1. NbRhPtPd (space group I$\bar{4}$m2, tetragonal), neutral missing Rh atom (v$_{Rh}$), 32-atom cell, chemical potentials of the pure elements: r2SCAN+SOC formation energy 2.0 eV
2. (001)-oriented Fe$_{2}$Ir surface (space group C2/m, monoclinic), 11.7-Å-thick slab: r²SCAN density of states within about 0.2 eV of the Fermi level 0.704 states/eV per atom, spin polarisation near the Fermi level -35.18 %, largest spin moment on one atom 3.240 μB